PET-MAD-S 1.6 (machine-learned potential) run on Ti3Pd5 [P4/mmm], +0.8% biaxial strain in the (110) plane finished: strain energy Es = 1.770 meV/atom, mean in-plane normal stress in the tension-positive convention = 2.265 GPa
r2SCAN+rVV10 run on SrIn2I4 [C2/m], -1.6% biaxial strain in the (010) plane finished: strain energy Es = 1.409 meV/atom, mean in-plane normal stress in the tension-positive convention = -0.347 GPa
PBEsol run on MgSe [P4₂/mnm, #136], +2.25% shear, axes [001] and [110] finished: strain energy Es = 0.539 meV/atom, shear stress σs = 0.283 GPa
r²SCAN run on MgCN₂ [R3̄m, #166], -1% isotropic strain within the (112̄0) plane finished: strain energy Es = 2.349 meV/atom, mean in-plane normal stress in the tension-positive convention = -3.183 GPa
r2SCAN+D3(BJ)-ATM run on cubic BP, -1% strain applied along the [110] axis finished: strain energy Es = 1.496 meV/atom, uniaxial stress (+ tensile, − compressive) = -4.178 GPa
MACE-MPA-0 (machine-learned potential) run on Mg2ScTaO6 [R3], -0.75% biaxial strain in the (0001) plane finished: strain energy Es = 1.302 meV/atom, mean in-plane normal stress in the tension-positive convention = -2.472 GPa
r²SCAN run on Cd₂SnSiP₄ [I4̄, #82], -1.2% isotropic strain within the (110) plane finished: strain energy Es = 2.886 meV/atom, mean in-plane normal stress in the tension-positive convention = -1.664 GPa
rSCAN run on w-BN [P63mc], -3% uniaxial strain along [11-20] finished: strain energy Es = 17.32 meV/atom, uniaxial stress (+ tensile, − compressive) = -31.87 GPa